V_O defect in the vicinity of the interface between HfO₂/SiO₂ and Si₀.₇₅Ge₀.₂₅(001) coherently strained to Si, 0.1 Å into the amorphous SiO2 from interface 1, the upper (001) face of Si0.75Ge0.25 against SiO2, at a site bonded to 2 Si by HISS (remark: one site in one model; shallow levels aren't counted) → defect charge q stable over the whole Si₀.₇₅Ge₀.₂₅ bandgap 0.00 e
hydroxylated (1̄11) face of monoclinic-phase HfO₂ bearing 2.3 terminal and 2.3 bridging OH groups per square nanometer, F atom (bonded to Hf of the surface) of reacted ClF3 (split into ClF2 (on Hf) and F (on Hf)), coverage 0.76 per nm² by r²SCAN on r²SCAN+rVV10 geometries (remark: other products may be lower) → atoms-in-molecules (AIM) charge on F in the ground state -0.68 e, Q_Bader of F (final state, incl. core-hole charge) 0.01 e, Bader electrons gained by the adsorbate upon core-hole creation (overestimates the charge transfer) 0.20
the aqueous cleavage of the Zr-O bond of ZrF3-OZr(OH)3 (a cluster model of ZrO2) by H3PO4, 3 further explicit waters, etchant at 1 mol/L, a path on which the metal first binds the new group by PBE0-D3(BJ)/SMD//B3LYP-D4 (remark: this method missed its lab check; includes the metal's uptake of water; the metal may hold too few waters; forms with a further bridge, which can be much lower, were left out) → relative Gibbs energy of IM3 (bond unbroken, new non-aqua ligand on the metal center, separated reactants = 0, 25 °C) -119.8 kJ/mol, TS4 Gibbs energy ΔG referenced to the separate reactants at 25 °C (Zr–O bond rupture) -64.7 kJ/mol, ΔG of the product complex vs. separated reactants (25 °C) -73.3 kJ/mol
amorphous In-Ga-Zn-O (In:Ga:Zn = 1:1:4), Ga atom (bonded to 4 O; 3.74 Å from the defect) at interstitial H (charge -1; as H on metal; nearest metals In at 1.8 Å, Ga at 2.4 Å, Zn at 2.6 Å, Zn at 2.7 Å and Ga at 3.3 Å) by r²SCAN (remark: such values missed their lab check; a learned potential made the glass; usually not the lowest form at this charge) → ⁷¹Ga quadrupole coupling constant (C_Q) 9.9 MHz, electric-field-gradient (EFG) asymmetry η 0.88
gas-phase reaction Pb(OEt)4 → PbH(OEt)3 + MeCHO by PBE0-D3(BJ) → magnitude of the imaginary vibrational frequency at the first-order saddle point 832 cm^-1, d(C-H) of the breaking bond in the transition state 1.444 angstrom, d(Pb-O) of the breaking bond in the transition state 2.451 angstrom, forming Pb-H bond length in the transition state 1.966 angstrom
a-Al₂O₃ (7.2 OH/nm²), reaction [C2H5O]* + Mo(NtBu)2(NMe2)2 → NMe2* + [C2H5O]Mo(NtBu)2(NMe2) (Mo(NtBu)2(NMe2)2 = bis(tert-butylimido)bis(dimethylamido)molybdenum) at a full inhibitor layer of ethanol (bound by EtOH + OH* → C2H5O* + H2O; 5.4 per nm²), 1.11 nm² cell, gas at 10 Pa by transition-state theory on ωB97M-V//r²SCAN+rVV10 (remark: not checked against measurements; crowded by its periodic images; from a constrained structure, not a true saddle; one patch of a glass that a learned potential made; the constraint may raise the top; the products lie above the transition state; the slab has a lower form; with estimated vibrations) → Arrhenius activation energy of the surface reaction starting from the adsorbed state at 250 °C 1.75 eV, common logarithm of the forward reaction rate coefficient (per second, from the adsorbed state) at 250 °C -6.7
amorphous In-Ga-Zn-O (In:Ga:Zn = 1:2:1), O atom (neighbours Ga at 1.87 Å (which has 5 O), Zn at 1.97 Å (3 O), Zn at 2.04 Å (4 O), In at 2.40 Å (6 O); 2.4 Å from the defect) at an O vacancy (charge 0; the missing O was bonded to 1 Ga and 3 Zn; nearest metals Zn at 1.5 Å, Zn at 1.6 Å, Zn at 1.6 Å, Ga at 2.7 Å and In at 3.5 Å) by LAK with a full core hole on r²SCAN geometries (remark: such values missed their lab check; a learned potential made the glass) → O K-edge onset energy relative to that of the same atom in the defect-free cell 0.10 eV, O K-edge XANES centroid shift (same atom, with defect minus without) -0.38 eV
gaseous SnH2(tBu), name: (tert-butyl)dihydridotin by binary-encounter-Bethe (BEB) theory on Hartree-Fock orbitals with an ωB97M-V threshold (remark: not checked against measurements) → maximum of the total ionization cross section σ_ion(E) for electron collisions 15.6 Å², electron energy E_max at peak ionization cross section 66 eV
reaction SiHC(CH3)(NCH3)2* → Me-amd* + SiH* on Ir(111), Me-amd: N,N'-dimethylacetamidinate by harmonic transition-state theory on r²SCAN+rVV10//rev-vdW-DF2 (remark: the same calculation in rev-vdW-DF2 missed its lab check on barriers; no saddle, as the path falls straight to the products; a reactant or product has no intact minimum) → log10(k_rev/s⁻¹) at 300 °C, per site at unit coverages -5.9
a-SiO₂ (4.1 OH/nm²), reaction [C2H3O2]* + HfCl4 → Cl* + [C2H3O2]HfCl3 at a full inhibitor layer of acetic acid (bound by AcOH + OH* → C2H3O2* + H2O; 3.4 per nm²), 1.45 nm² cell by HSE06-D3(BJ)//r²SCAN+rVV10 (remark: not checked against measurements; one patch of a glass that a learned potential made; the separated products may be too high; the slab has a lower form) → ΔEr for non-interacting reactants going to non-interacting products 0.09 eV
surface reaction of acac ligands with adsorbed NH₃ to adsorbed Hacac and NH₂ on Ru(0001), Hacac: acetylacetone (enol), acac: acetylacetonate by harmonic transition-state theory on r²SCAN+rVV10//rev-vdW-DF2 (remark: the same calculation in rev-vdW-DF2 missed its lab check on barriers) → log10(k_rev/s⁻¹) at 300 °C, per site at unit coverages 7.5
cubic Sc₂O₃, P at an interstitial site (Pᵢ), with the pure elements as reservoirs by r²SCAN with HSE06 band edges (remark: a lower state may be missing; an unsure finite-size correction; not checked against measurements) → midgap formation energy 3.48 eV, ground-state defect charge for EF − EV = Eg/2 3 e
unsupported 6-cation-layer (001) slab cleaved from ferroelectric o-ZrO₂ (Pca21), polar axis c, in-plane lattice relaxed, with areas as cut, with 1 × (OH⁻ added on the positive face and H⁺ added on the negative face) per 27 Å² cell by r²SCAN+rVV10 (remark: not checked against measurements; sensitive to the arrangement of H; the k-mesh can miss a band edge) → E_vac − E_CBM(bulk) at the positive polar face 2.33 eV, bulk-based EA of the negatively polarized surface 2.32 eV
TaCl₂ adsorbate on an ε-TaN(101̄1) slab with N termination by RPBE//rev-vdW-DF2 (remark: the same calculation in rev-vdW-DF2 missed its lab check) → formation energy (reference species: Ta(s), HCl(g), H₂(g)) -2.87 eV
low-density non-crystalline InGaZnO₄ (mass density 4.75 g/cm³), O atom (neighbours Ga at 1.82 Å (which has 4 O), In at 2.19 Å (5 O), In at 2.22 Å (5 O)), defect-free, quenched sample 4, 1 eV broadening, energy scale calibrated to ZnO's measured peak by r²SCAN with half a core hole (remark: such values missed their lab check; a learned potential made the glass) → O K-edge XANES onset energy at σ = 0.25 Mb 531.61 eV, intensity-weighted mean energy of the O K-edge absorption (528–548 eV) 538.51 eV, energy of the 1st of 3 peaks in the oxygen K-edge X-ray absorption spectrum 533.6 eV, position of the 2nd of 3 oxygen K-edge absorption peaks 535.6 eV, photon energy at the 3rd of 3 O K-edge absorption maxima 542.7 eV
bixbyite Y₂O₃, Si incorporated on the Y sublattice adjacent to the Y vacancy (Si(Y)–V(Y)), charge -2, C1 symmetry, local vibrational mode: the 3rd highest of 4, mainly a stretch of O-Si by r²SCAN → proportion of the vibrational mode's kinetic energy carried by an O neighbour 1.69 Å away from the Si of the defect (greater share of 2 such neighbours) 0.52, fraction of the mode's kinetic energy localized on the defect's Si atom 0.34, fraction of the mode's kinetic energy on an O atom 1.69 Å from the defect's Si (smaller fraction of 2 such atoms) 0.03, modal KE fraction (O neighbour, 1.64 Å from defect Si) 0.03, angle of the mode eigenvector to a ⟨110⟩ axis at the defect's silicon atom 21 °
homonuclear pair of neutral sulfur atoms in isolation, lowest electronic state found, the interaction energy over the bare nuclei's repulsion by scalar-relativistic r²SCAN (remark: not checked against measurements) → ratio of the interatomic potential to the unscreened nuclear Coulomb repulsion at 0.15 Å 0.377, ratio of the interatomic potential to the unscreened nuclear Coulomb repulsion at 0.2 Å 0.290, ratio of the interatomic potential to the unscreened nuclear Coulomb repulsion at 0.25 Å 0.228, ratio of the interatomic potential to the unscreened nuclear Coulomb repulsion at 0.3 Å 0.186, ratio of the interatomic potential to the unscreened nuclear Coulomb repulsion at 0.35 Å 0.157, ratio of the interatomic potential to the unscreened nuclear Coulomb repulsion at 0.4 Å 0.131
gas-phase reaction HfCpCl3 + Si(OH)(OSiH3)3 → HfCp(OH)Cl2 + SiCl(OSiH3)3, second reactant: a molecular model of a lone silanol; surface modeled: silica by ωB97X-D3(BJ) → d(Hf–O) of the new bond in the first product 1.91 angstrom, MBO of the newly formed Hf–O bond in product 1 1.13, Hirshfeld partial charge on the Hf atom of the first product 0.62 e, new Si–Cl bond length in the second product 2.06 angstrom, Si–Cl Mayer bond order in the second product (new bond) 1.12, Hirshfeld atomic charge of silicon at the reaction centre in the second product 0.57 e
AlH(CH3)2 adsorbed on Al-terminated RuAl(100) precovered with 16.7 O per nm², 1.07 nm² cell by rev-vdW-DF2 (remark: the surface itself rearranges; an adsorbed state may be short-lived; it may split as it lands; the layer has a lower arrangement that the search missed) → net charge of the adsorbed species by Bader analysis 0.11 e, adsorption-induced work function change -0.40 eV, ω_max of the adsorbate (harmonic) 3014 cm^-1
reaction Rh(cod)Cp(g) + 13 HCOOH(g) → Rh(s) + 26 CO(g) + 43/2 H2(g), cod: 1,5-cyclooctadiene by optB88-vdW//rev-vdW-DF2 (remark: this method missed its lab check, putting depositions too far uphill) → ΔE_elec of reaction 29.72 eV, ΔrG at 200 °C, pi = 1 bar for every gas 1.71 eV, ΔrG at 300 °C, pi = 1 bar for every gas -2.96 eV, ΔrG at 400 °C, pi = 1 bar for every gas -7.67 eV
amorphous In-Ga-Zn oxide (In:Ga:Zn = 2:2:1), O atom (bonded to 1 In and 2 Ga at 1.84 to 2.14 Å), defect-free, quenched sample 8 by r²SCAN (remark: such values missed their lab check; a learned potential made the glass) → ¹⁷O C_Q 6.38 MHz, electric-field-gradient (EFG) asymmetry η 0.27
boron–magnesium neutral-atom pair in isolation, lowest electronic state found, head-on collision, by centre-of-mass energy by scalar-relativistic Hartree-Fock (remark: not checked against measurements) → turning-point distance for a collision energy of 1000 eV 0.2477 angstrom, turning-point distance for a collision energy of 3000 eV 0.133 angstrom
bare W(110), reaction [C5H14NSi]* + SiH2I2 → I* + [C5H14NSi]SiH2I* at a full inhibitor layer of (dimethylamino)trimethylsilane (bound by SiMe3(NMe2) → SiC5H14N* + ½ H2; 2.0 per nm²), 1.48 nm² cell by rev-vdW-DF2//r²SCAN+rVV10 (remark: not checked against measurements; a product has no bond to the surface, and might desorb; other bonds change too) → reaction energy to the adsorbed products, relative to the separated reactants -1.97 eV
F⁺ elimination from GeOF⁺ in vacuum to yield GeO by ωB97M-V//ωB97X-D3(BJ) (remark: not checked against measurements) → 0 K dissociation energy 9.66 eV